Task: estimate the DFT-r2SCAN result for Mn1 Nd1 O1 Sb1 (P4/nmm) (remark: 4f moments left out).
Answer: largest atomic moment 4.05 μB, magnetisation 0.00 T and lead of parallel spins over the best other order -345 meV per magnetic atom

Q: What does DFT-r2SCAN give for B2 HfCo?
A: The largest atomic moment is 1.44 μB, the magnetisation is 0.35 T and the size of the spin polarisation at Fermi level is 63 %.

Task: estimate the DFT-r2SCAN result for Al10 Hg2 Mn7 (P4/nmm).
Answer: largest atomic moment 3.19 μB, magnetisation 0.00 T, size of the spin polarisation at Fermi level 0.0 % and lead of parallel spins over the best other order -34.8 meV per magnetic atom

Q: What does DFT-r2SCAN give for Au2 Np1 Pb1 (Fm-3m)?
A: The largest atomic moment is 3.73 μB, the magnetisation is 0.49 T, the size of the spin polarisation at Fermi level is 6 % and the lead of parallel spins over the best other order is 300 meV per magnetic atom.

Q: What does DFT-r2SCAN give for Hf4 Na1 Pb2 Pt1 (I4/mcm)?
A: The largest atomic moment is 0.05 μB, the magnetisation is 0.02 T and the size of the spin polarisation at Fermi level is 2 %.

Task: estimate the r2SCAN+rVV10 result for Au2 Yb1 (I4/mmm).
Answer: largest atomic moment 0.32 μB, magnetisation 0.00 T, size of the spin polarisation at Fermi level 0.0 % and lead of parallel spins over the best other order -6 meV per magnetic atom

Q: What does DFT-r2SCAN give for Eu1 In2 Rh1 (Cmcm)?
A: The largest atomic moment is 6.73 μB, the magnetisation is 0.88 T, the size of the spin polarisation at Fermi level is 39 % and the lead of parallel spins over the best other order is 6 meV per magnetic atom.

Q: What does DFT-r2SCAN give for B2 Ca1 Ni2 (I4/mmm)?
A: The largest atomic moment is 0.20 μB, the magnetisation is 0.09 T, the size of the spin polarisation at Fermi level is 9 % and the lead of parallel spins over the best other order is -0.2 meV per magnetic atom.

Q: What does DFT-r2SCAN give for Ba2CuO3 (Immm)?
A: The largest atomic moment is 0.41 μB, the magnetisation is 0.00 T and the lead of parallel spins over the best other order is -50 meV per magnetic atom.

Task: estimate the DFT-PBEsol result for Co1 La1 Si1 (P4/nmm) (remark: the magnetic order is undecided).
Answer: largest atomic moment 0.34 μB, magnetisation 0.06 T, size of the spin polarisation at Fermi level 46 % and lead of parallel spins over the best other order 0.0 meV per magnetic atom

Q: What does DFT-r2SCAN give for Ni1 Pt2 Zn1 (P4/mmm)?
A: The largest atomic moment is 0.90 μB, the magnetisation is 0.26 T, the size of the spin polarisation at Fermi level is 38 % and the lead of parallel spins over the best other order is 6 meV per magnetic atom.

Q: What does DFT-r2SCAN give for VRe2Si2 (P4/mbm)?
A: The largest atomic moment is 1.70 μB, the magnetisation is 0.00 T, the size of the spin polarisation at Fermi level is 0.0 % and the lead of parallel spins over the best other order is -187 meV per magnetic atom.

Task: estimate the DFT-r2SCAN result for MnP-type CoP.
Answer: largest atomic moment 0.31 μB, magnetisation 0.15 T, size of the spin polarisation at Fermi level 53 % and lead of parallel spins over the best other order 7 meV per magnetic atom

Q: What does DFT-r2SCAN give for Cu2 La2 O6 Sr1 (I4/mmm)?
A: The largest atomic moment is 0.49 μB, the magnetisation is 0.00 T and the lead of parallel spins over the best other order is -72 meV per magnetic atom.

Q: What does DFT-r2SCAN give for Ge1 Pr1 Zr1 (I4/mmm) (remark: 4f moments left out)?
A: The largest atomic moment is 0.55 μB, the magnetisation is 0.24 T, the size of the spin polarisation at Fermi level is 15 % and the lead of parallel spins over the best other order is 17 meV per magnetic atom.

Task: estimate the r2SCAN+U result for Ba1 Ni1 O5 Y2 (Immm).
Answer: largest atomic moment 1.61 μB, magnetisation 0.00 T and lead of parallel spins over the best other order -57 meV per magnetic atom